Relaxed structures from a DFT study of interstitial Ag at the Zn core of the 30° Shockley partial in ZnS (F-43m)

They can include metastable forms and reference structures, such as a clean host or a free molecule. Learned potentials proposed many of the starting structures, and made any amorphous part.

The defect in the dipole's cell (AgS288Zn288, charge -2, net moment 1 μB), relaxed in r2SCAN:
577
Lattice="20.4859 -18.6917 0.9476 19.2474 18.6917 -1.1336 0 0 15.2456" pbc="T T T"
Zn 12.67 9.678 -0.457
Zn 25.902 9.763 -0.519
S 25.896 12.076 -0.48
S 21.551 5.833 -0.374
Zn 17.109 6.577 -0.369
Zn 23.739 6.627 -0.431
S 17.101 8.919 -0.395
S 23.712 8.954 -0.441
Zn 19.302 9.708 -0.392
S 12.697 12.027 -0.445
S 19.316 12.043 -0.365
Zn 14.909 12.802 -0.372
Zn 21.52 12.843 -0.395
Zn 21.619 3.501 -0.296
S 21.556 15.174 -0.325
Zn 17.177 15.937 -0.279
Zn 19.601 0.384 -0.11
Zn 12.993 0.325 -0.027
Zn 17.558 -2.732 0.085
Zn 24.201 -2.73 0.093
S 15.389 -3.524 0.166
S 28.763 -3.437 0.192
Zn 28.746 -5.802 0.294
S 13.265 -6.663 0.363
Zn 11.037 -2.738 0.394
Zn 8.858 -5.844 0.563
S 8.841 -3.545 0.645
Zn 31.007 -2.733 0.567
S 35.448 -3.55 0.66
Zn 4.519 -2.707 0.752
S 37.792 -0.415 0.786
S 4.59 -0.373 0.858
S 31.161 -0.403 0.876
Zn 2.429 0.412 0.93
Zn 35.615 0.376 0.856
Zn 9.139 0.307 0.964
S 35.749 2.71 1.017
Zn 4.838 3.52 1.1
S 9.328 2.675 1.221
Zn 31.407 3.552 1.151
S 31.437 5.871 1.2
S 29.208 2.849 1.281
Zn 7.126 6.601 1.251
S 11.562 5.76 1.411
Zn 27.027 6.672 1.359
S 27.009 8.986 1.372
Zn 24.813 12.868 1.437
Zn 11.575 3.373 1.459
Zn 24.913 3.515 1.544
S 18.24 5.819 1.542
S 24.852 5.844 1.466
Zn 13.768 6.543 1.491
Zn 20.435 6.603 1.532
S 13.779 8.899 1.456
S 20.412 8.937 1.511
Zn 15.984 9.683 1.508
Zn 22.61 9.733 1.47
S 16.01 12.026 1.533
S 22.612 12.06 1.502
Zn 18.216 12.818 1.545
S 27.136 -0.44 1.622
S 16.117 2.703 1.598
S 22.736 2.717 1.613
Zn 18.304 3.482 1.62
S 18.266 15.154 1.619
Zn 20.475 15.961 1.591
S 20.718 -0.401 1.806
Zn 16.31 0.369 1.809
Zn 22.893 0.388 1.779
S 14.165 -0.418 1.882
S 23.09 -15.942 2.039
S 18.684 -3.511 1.997
S 25.337 -3.509 2.017
Zn 20.871 -2.73 1.972
Zn 27.547 -2.714 2.043
Zn 18.699 -15.18 2.082
S 18.765 -12.846 2.142
S 25.379 -12.826 2.12
Zn 20.969 -12.057 2.109
S 20.988 -9.721 2.123
Zn 23.194 -8.946 2.125
S 23.181 -6.609 2.084
Zn 18.743 -5.839 2.088
Zn 25.389 -5.843 2.119
Zn 14.26 -2.736 2.068
Zn 14.391 -12.065 2.231
S 27.626 -9.732 2.188
Zn 16.579 -8.95 2.174
S 16.556 -6.626 2.151
S 29.851 -6.604 2.222
Zn 29.151 0.623 2.25
S 14.39 -9.747 2.26
Zn 29.84 -8.966 2.277
Zn 12.159 -5.88 2.276
S 12.125 -3.591 2.263
Zn 9.971 -8.95 2.403
S 9.954 -6.641 2.45
Zn 32.075 -5.87 2.4
S 32.118 -3.526 2.479
S 5.583 -3.506 2.644
Zn 34.343 -2.751 2.566
Zn 7.798 -2.697 2.572
S 34.475 -0.413 2.728
Zn 38.885 0.391 2.699
S 1.328 -0.392 2.827
S 7.839 -0.389 2.752
Zn 5.711 0.408 2.767
Zn 32.274 0.383 2.88
Zn 34.654 3.497 2.93
S 5.935 2.748 3.006
S 32.455 2.719 3.043
Zn 8.205 3.44 3.111
Zn 30.341 6.651 3.124
S 8.223 5.81 3.165
S 28.136 5.912 3.246
S 10.456 8.92 3.249
Zn 28.182 3.593 3.284
Zn 10.448 6.552 3.299
Zn 25.906 9.757 3.288
S 25.897 12.071 3.33
S 12.764 2.665 3.407
S 26.03 2.713 3.43
S 14.911 5.798 3.407
S 21.553 5.832 3.436
Zn 17.11 6.577 3.442
Zn 23.744 6.624 3.375
S 17.101 8.918 3.415
S 23.714 8.951 3.367
Zn 12.669 9.682 3.352
Zn 19.302 9.707 3.418
S 12.694 12.031 3.363
S 19.317 12.043 3.445
Zn 14.905 12.809 3.437
Zn 21.52 12.843 3.415
S 19.439 2.714 3.536
Zn 14.954 3.449 3.483
Zn 21.622 3.499 3.511
S 21.557 15.174 3.484
Zn 17.172 15.941 3.53
Zn 26.198 0.364 3.624
S 10.934 -0.547 3.704
S 17.438 -0.404 3.728
S 24.001 -0.4 3.696
Zn 19.604 0.383 3.699
Zn 12.993 0.324 3.784
Zn 21.998 -15.167 3.948
S 22.001 -3.504 3.889
Zn 17.559 -2.731 3.896
Zn 24.201 -2.725 3.904
S 19.787 -15.963 3.979
S 22.068 -12.828 4.011
Zn 24.284 -12.051 4.025
S 24.31 -9.707 4.034
Zn 19.88 -8.946 4.03
S 19.862 -6.615 3.996
S 26.534 -6.587 4.035
Zn 22.061 -5.836 3.983
S 15.39 -3.523 3.978
S 28.764 -3.414 3.998
S 15.474 -12.863 4.125
Zn 17.669 -12.066 4.054
S 17.683 -9.735 4.075
Zn 26.527 -8.939 4.085
Zn 15.439 -5.841 4.059
Zn 28.744 -5.777 4.105
Zn 13.284 -8.971 4.176
S 13.266 -6.662 4.174
Zn 11.037 -2.739 4.205
S 11.079 -9.725 4.295
Zn 8.858 -5.846 4.373
Zn 31.02 -2.737 4.401
S 8.841 -3.547 4.456
S 35.442 -3.542 4.467
Zn 4.519 -2.707 4.562
S 37.776 -0.41 4.591
Zn 35.586 0.37 4.65
Zn 29.295 0.602 4.555
S 4.591 -0.373 4.668
Zn 2.431 0.412 4.737
S 31.354 -0.462 4.844
Zn 9.139 0.306 4.776
S 35.743 2.706 4.821
Zn 4.838 3.52 4.911
S 9.327 2.675 5.032
Zn 31.431 3.57 4.978
S 31.45 5.887 5.017
Zn 7.126 6.6 5.063
S 29.257 2.867 5.201
S 11.562 5.76 5.221
Zn 27.032 6.671 5.162
S 27.011 8.986 5.182
Zn 24.813 12.867 5.245
Zn 11.575 3.373 5.27
Zn 24.918 3.514 5.319
S 24.854 5.846 5.272
Zn 13.767 6.543 5.3
Zn 20.436 6.603 5.339
S 13.779 8.898 5.264
S 20.413 8.937 5.321
Zn 15.984 9.682 5.316
Zn 22.611 9.732 5.278
S 16.011 12.026 5.338
S 22.612 12.06 5.312
S 16.119 2.704 5.409
S 22.738 2.72 5.42
Zn 18.306 3.482 5.43
S 18.241 5.82 5.353
Zn 18.217 12.818 5.353
S 18.268 15.155 5.424
Zn 20.477 15.962 5.399
S 20.716 -0.4 5.617
S 27.362 -0.355 5.557
Zn 16.313 0.369 5.62
Zn 22.888 0.39 5.579
S 14.166 -0.417 5.694
S 23.091 -15.942 5.849
S 18.686 -3.509 5.81
S 25.364 -3.479 5.825
Zn 20.871 -2.728 5.782
Zn 18.694 -15.181 5.889
S 25.38 -12.826 5.931
Zn 20.97 -12.054 5.92
S 20.992 -9.717 5.934
Zn 23.198 -8.936 5.935
S 23.192 -6.597 5.895
Zn 18.745 -5.836 5.899
Zn 25.401 -5.819 5.927
Zn 14.261 -2.736 5.88
Zn 27.572 -2.659 5.855
S 18.766 -12.846 5.952
Zn 14.401 -12.056 6.042
S 27.626 -9.733 5.999
Zn 16.583 -8.945 5.985
S 16.557 -6.623 5.962
S 29.851 -6.605 6.029
S 14.394 -9.74 6.072
Zn 29.839 -8.966 6.087
Zn 12.159 -5.879 6.088
S 12.126 -3.59 6.074
Zn 9.971 -8.948 6.214
Zn 32.079 -5.886 6.22
S 9.955 -6.64 6.262
S 32.126 -3.55 6.313
Zn 34.346 -2.761 6.385
Zn 7.797 -2.698 6.382
S 5.582 -3.506 6.454
Zn 38.888 0.393 6.497
S 1.33 -0.391 6.633
S 7.838 -0.39 6.563
S 34.544 -0.426 6.584
Zn 5.711 0.409 6.578
Zn 32.38 0.407 6.723
Zn 34.687 3.509 6.744
S 5.935 2.749 6.817
S 32.496 2.735 6.867
Zn 8.204 3.44 6.923
Zn 30.34 6.655 6.932
S 8.223 5.81 6.976
Zn 28.143 3.612 7.069
S 28.13 5.927 7.068
Zn 10.448 6.55 7.11
S 10.456 8.918 7.059
Zn 25.905 9.76 7.094
S 25.896 12.074 7.139
S 12.763 2.665 7.217
S 26.001 2.75 7.245
S 14.909 5.799 7.217
S 21.553 5.833 7.246
Zn 23.743 6.625 7.179
S 17.101 8.919 7.225
S 23.714 8.952 7.177
Zn 12.672 9.671 7.166
Zn 19.302 9.708 7.227
S 12.703 12.017 7.177
Zn 14.913 12.796 7.248
Zn 21.52 12.844 7.224
S 19.441 2.716 7.347
Zn 14.952 3.45 7.293
Zn 21.625 3.501 7.317
Zn 17.109 6.578 7.251
S 19.316 12.044 7.255
S 21.556 15.175 7.295
Zn 17.185 15.934 7.341
Zn 26.173 0.426 7.372
S 10.932 -0.546 7.513
S 17.441 -0.402 7.54
S 24.005 -0.391 7.495
Zn 19.608 0.386 7.511
Zn 12.991 0.325 7.594
S 22.008 -3.498 7.699
Zn 17.561 -2.729 7.708
Zn 24.208 -2.718 7.705
S 19.787 -15.962 7.786
Zn 21.998 -15.166 7.757
S 22.068 -12.827 7.822
Zn 24.284 -12.05 7.836
S 24.309 -9.705 7.845
Zn 19.885 -8.942 7.841
S 19.867 -6.61 7.807
S 26.533 -6.586 7.845
Zn 22.065 -5.831 7.792
S 15.391 -3.522 7.79
S 28.76 -3.428 7.813
S 15.485 -12.853 7.938
Zn 17.679 -12.059 7.866
S 17.688 -9.729 7.886
Zn 26.526 -8.938 7.895
Zn 15.441 -5.84 7.871
Zn 28.747 -5.791 7.914
Zn 13.285 -8.968 7.987
S 13.267 -6.66 7.986
Zn 11.037 -2.738 8.015
S 11.08 -9.721 8.108
Zn 8.858 -5.844 8.183
Zn 30.996 -2.723 8.197
S 35.459 -3.557 8.276
S 8.841 -3.545 8.267
Zn 4.519 -2.706 8.372
S 37.823 -0.419 8.409
S 4.591 -0.373 8.478
Zn 2.43 0.413 8.547
Zn 35.657 0.38 8.47
S 31.167 -0.391 8.562
Zn 9.138 0.306 8.586
S 35.766 2.712 8.638
Zn 4.838 3.521 8.722
S 9.327 2.674 8.843
Zn 31.442 3.569 8.78
S 31.445 5.884 8.828
Zn 7.126 6.602 8.874
S 29.236 2.878 8.971
S 11.562 5.759 9.033
Zn 27.021 6.691 8.971
S 27.007 9.001 8.994
Zn 11.575 3.373 9.082
Zn 24.903 3.533 9.142
S 24.848 5.86 9.088
Zn 13.768 6.54 9.114
Zn 20.433 6.606 9.147
S 13.781 8.895 9.079
S 20.411 8.94 9.131
Zn 15.986 9.679 9.13
Zn 22.609 9.735 9.086
S 22.611 12.063 9.122
Zn 24.812 12.87 9.055
S 16.115 2.705 9.219
S 22.734 2.724 9.235
Zn 18.3 3.485 9.236
S 18.239 5.822 9.162
S 16.014 12.022 9.154
Zn 18.22 12.815 9.167
S 18.272 15.152 9.241
Zn 20.48 15.96 9.213
S 27.226 -0.409 9.321
S 20.727 -0.396 9.429
Zn 16.307 0.371 9.427
Zn 22.901 0.395 9.388
Zn 29.266 0.624 9.424
S 14.162 -0.416 9.504
S 18.69 -3.507 9.621
S 25.348 -3.493 9.639
Zn 20.876 -2.726 9.592
S 23.09 -15.941 9.659
Zn 18.713 -15.175 9.703
S 25.38 -12.825 9.743
Zn 20.975 -12.052 9.732
S 20.992 -9.716 9.746
Zn 23.198 -8.938 9.747
S 23.188 -6.6 9.706
Zn 18.747 -5.835 9.71
Zn 25.396 -5.833 9.738
Zn 14.26 -2.735 9.691
Zn 27.561 -2.721 9.668
S 18.772 -12.842 9.765
S 27.627 -9.731 9.81
Zn 16.584 -8.945 9.796
S 16.56 -6.622 9.774
S 29.855 -6.605 9.841
Zn 14.4 -12.058 9.852
S 14.394 -9.741 9.884
Zn 29.842 -8.968 9.898
Zn 12.16 -5.877 9.899
S 12.125 -3.588 9.885
Zn 9.971 -8.943 10.025
Zn 32.082 -5.881 10.019
S 9.955 -6.636 10.073
S 32.134 -3.537 10.092
Zn 34.364 -2.773 10.184
Zn 7.797 -2.696 10.194
S 5.582 -3.504 10.265
Zn 38.904 0.394 10.323
S 7.838 -0.389 10.374
S 34.552 -0.436 10.356
Zn 5.71 0.409 10.389
Zn 32.391 0.359 10.434
S 1.342 -0.393 10.451
S 5.934 2.749 10.629
Zn 34.682 3.503 10.55
S 32.492 2.703 10.66
Zn 8.204 3.44 10.734
Zn 30.348 6.665 10.744
S 8.223 5.81 10.787
Zn 28.152 3.661 10.877
S 28.13 5.955 10.875
Zn 10.449 6.55 10.921
S 10.457 8.918 10.871
Zn 25.9 9.769 10.907
S 12.764 2.665 11.03
S 14.911 5.798 11.031
Zn 23.732 6.637 10.991
S 17.102 8.918 11.039
S 23.71 8.961 10.989
Zn 12.671 9.676 10.976
Zn 19.303 9.707 11.041
S 12.698 12.026 10.985
S 25.895 12.081 10.952
Zn 21.521 12.842 11.038
S 26.015 2.761 11.055
Zn 14.954 3.449 11.106
Zn 21.607 3.508 11.124
S 21.546 5.838 11.056
Zn 17.11 6.576 11.065
S 19.318 12.042 11.069
Zn 14.911 12.797 11.06
S 21.558 15.173 11.109
Zn 26.153 0.441 11.205
S 19.43 2.717 11.155
Zn 17.183 15.936 11.154
S 10.933 -0.545 11.326
S 17.43 -0.404 11.346
S 24.008 -0.391 11.322
Zn 19.592 0.387 11.31
Zn 12.992 0.325 11.407
S 22.008 -3.497 11.513
Zn 17.559 -2.73 11.518
Zn 24.208 -2.724 11.525
S 19.794 -15.961 11.603
Zn 22.004 -15.165 11.572
S 22.071 -12.825 11.635
Zn 24.286 -12.049 11.648
S 19.867 -6.61 11.619
Zn 22.065 -5.831 11.606
S 15.389 -3.522 11.6
S 28.77 -3.426 11.623
S 15.481 -12.859 11.748
Zn 17.677 -12.062 11.677
S 17.687 -9.731 11.697
S 24.311 -9.704 11.657
Zn 19.884 -8.943 11.653
Zn 26.528 -8.938 11.708
S 26.535 -6.583 11.658
Zn 15.441 -5.84 11.681
Zn 28.749 -5.797 11.726
Zn 13.287 -8.966 11.798
S 13.267 -6.659 11.797
Zn 11.037 -2.736 11.827
S 11.081 -9.715 11.919
Zn 8.858 -5.842 11.996
Zn 31.026 -2.762 11.996
Zn 29.289 0.63 11.987
S 35.454 -3.554 12.091
S 8.841 -3.543 12.079
Zn 4.52 -2.707 12.186
S 37.803 -0.415 12.218
S 4.594 -0.374 12.293
Zn 35.628 0.377 12.277
S 31.307 -0.444 12.353
Zn 9.138 0.307 12.398
Zn 2.434 0.412 12.366
S 35.755 2.709 12.448
Zn 4.839 3.52 12.535
Zn 31.457 3.562 12.577
S 31.445 5.875 12.633
S 9.327 2.675 12.655
Zn 7.127 6.599 12.685
S 29.253 2.847 12.766
S 11.562 5.761 12.845
Zn 27.011 6.701 12.784
S 27.004 9.008 12.805
Zn 11.575 3.373 12.894
Zn 24.879 3.543 12.942
S 24.84 5.865 12.894
Zn 13.768 6.543 12.925
S 13.779 8.899 12.89
S 20.412 8.938 12.946
Zn 15.985 9.681 12.942
Zn 22.609 9.734 12.904
S 22.612 12.062 12.937
Zn 24.813 12.869 12.871
S 16.117 2.703 13.033
S 22.715 2.727 13.036
S 18.24 5.82 12.977
Zn 20.434 6.604 12.965
S 16.011 12.024 12.967
Zn 18.218 12.816 12.979
Zn 20.478 15.96 13.025
S 27.38 -0.357 13.15
Zn 18.303 3.482 13.054
S 18.268 15.153 13.053
S 20.692 -0.403 13.229
Zn 16.311 0.369 13.242
Zn 22.849 0.401 13.184
S 14.165 -0.417 13.316
S 18.683 -3.511 13.431
Zn 20.868 -2.731 13.405
S 23.092 -15.942 13.474
Zn 18.706 -15.178 13.515
Zn 20.973 -12.052 13.543
S 23.195 -6.594 13.518
Zn 18.743 -5.838 13.522
S 25.369 -3.472 13.452
Zn 14.261 -2.735 13.502
Zn 27.585 -2.707 13.489
S 18.769 -12.844 13.576
S 25.38 -12.826 13.554
S 20.993 -9.715 13.558
S 27.627 -9.733 13.621
Zn 16.581 -8.948 13.608
Zn 23.2 -8.935 13.559
S 16.556 -6.625 13.585
Zn 25.403 -5.82 13.552
Zn 14.4 -12.06 13.663
S 14.392 -9.744 13.694
Zn 29.841 -8.971 13.71
S 29.853 -6.609 13.653
Zn 12.16 -5.877 13.711
S 12.126 -3.588 13.697
Zn 9.971 -8.942 13.838
Zn 32.08 -5.885 13.836
S 9.955 -6.636 13.885
S 32.127 -3.542 13.916
Zn 34.355 -2.773 14
Zn 7.798 -2.696 14.006
S 5.582 -3.505 14.079
Zn 38.89 0.392 14.134
S 7.84 -0.389 14.187
S 34.54 -0.434 14.176
Zn 5.712 0.409 14.204
S 1.332 -0.392 14.262
Zn 32.388 0.388 14.29
S 5.935 2.749 14.441
Zn 34.681 3.505 14.366
S 32.485 2.72 14.477
Zn 8.205 3.44 14.546
S 8.223 5.81 14.599
Zn 30.342 6.652 14.554
Zn 28.105 3.641 14.671
S 28.123 5.939 14.668
Zn 10.449 6.551 14.734
S 10.456 8.92 14.684
Ag 29.188 0.551 14.79
S 12.764 2.665 14.841
S 25.974 2.752 14.843
S 14.91 5.799 14.842
Zn 14.954 3.45 14.918
Zn 26.073 0.43 14.987
S 19.438 2.714 14.972
S 10.934 -0.546 15.138
S 23.94 -0.406 15.092
S 17.436 -0.405 15.163
S 22 -3.505 15.321
S 19.787 -15.963 15.415
Zn 21.999 -15.167 15.383
S 22.068 -12.828 15.446
S 19.862 -6.615 15.429
Zn 22.06 -5.838 15.417
Zn 17.674 -12.063 15.489
Zn 24.284 -12.052 15.459
S 17.684 -9.733 15.509
S 24.308 -9.707 15.468
Zn 19.881 -8.946 15.464
Zn 26.526 -8.942 15.518
S 26.531 -6.589 15.469
Zn 15.439 -5.842 15.493
S 15.479 -12.858 15.56
Zn 13.283 -8.971 15.61
S 11.078 -9.725 15.728
